Simulation summary

r2SCAN gives elpasolite Rb2KVF6 a density of states within about 0.2 eV of the Fermi level of 0.758 states/eV per atom, a spin polarisation near the Fermi level of 100 % and a largest spin moment on one atom of 1.876 μB.

HSE06@PBE predicts that MgZn2Te3 (Imm2) has a theoretical smallest direct gap of 2.438 eV.